First-principles data

compound; space group; theory; remark; Debye temperature from elastic wave velocities [K]
Ba1 O6 Sn1 Te1; #188; vdW-DF2; -; 331.5
In1 N2 Y1; #141; DFT (r2SCAN); -; 527.2
La6MnZnN2; I4/mmm; hybrid DFT (HSE06); doubtful; 240.8
Hg2 Mg1 S4 Zn1; #121; DFT (PBEsol); -; 219.6
K1 S2 Sc1; #164; DFT (PBEsol); -; 394.8
Pb1 Se3 Sr1 Te1 Zn2; #6; DFT (PBEsol); -; 192.7
Al3 As3 Ga1 Sb1; #160; PET-OMat-S (machine-learned potential); -; 334.5
Cd3 Mg2 Se6 Zn1; #115; DFT (PBEsol); -; 208.5
Ag2 Ba1 O4 Sn1; #23; hybrid DFT (HSE06); -; 219.0
BaPt2P4; Immm; hybrid DFT (HSE06); -; 310.9
Au1 Cu1 Pt2; #123; DFT (PBEsol); -; 231.4
Ag1 Ga2 Li1 Te4; #82; DFT (PBEsol); -; 181.2
Au1 Ni1 Ti2; #99; DFT (LDA); -; 368.8
Mg2Zn3Se4Te; R3m; DFT (PBEsol); -; 228.1
Ga1 Ir1 Ru1 V1; #216; DFT (LDA); -; 308.8
Mg1 Sc2 Sn1; #123; DFT (r2SCAN); -; 362.0
Ba2BiNbO6; C2/m; DFT (PBEsol); -; 330.6
As1 P1 Sb2 Sc4; #10; DFT (PBEsol); -; 354.3
I1 Sb1 Sr2; #166; DFT (r2SCAN); -; 176.1
Ba2 Br2 Mg1 S2; #139; DFT (PBEsol); -; 226.9
Nb1 Sb1 Ti2; #123; DFT (PBEsol); -; 402.2
C6 Hf1 Si5; #146; GFN1-xTB (tight binding); -; 654.1
C1 S3 Sc4; #65; DFT (PBEsol); -; 614.7
I1 Na1 Pb1 Se1; #160; DFT (PBEsol); -; 162.6
V4WOs; Cmmm; DFT (PBEsol); -; 451.1
I3 Li2 Tl1; #115; DFT (PBEsol); -; 113.5
In4 N1 P1 Sb2; #38; PET-MAD-S 1.6 (machine-learned potential); -; 220.9
La1 Rh1 Ru1; #74; DFT (PBEsol); -; 269.6
Au1 Ba1 La2; #99; hybrid DFT (HSE06); -; 136.8
K1 Li2 Rb1 Te4 Zr1; #3; PET-OMAD-S (machine-learned potential); -; 140.1
As3 Ga3 N1 Sb1; #6; hybrid DFT (HSE06); -; 281.3
RbHgF; P4/nmm; DFT (PBEsol); -; 128.6